Computed values

Within GAM, the (11-20) surface of Ba2Ga3Si (space group P-6m2) (8.6 Å film) is found to have an average DOS within approximately ±0.2 eV of the Fermi level of 0.627 states/eV per atom.

Within optPBE-vdW, the (100) surface plane of Rb2MgCl2Br2 (space group I4/mmm, tetragonal) (12.5 Å film) is found to have an E_vac − E_CBM of 2.4 eV.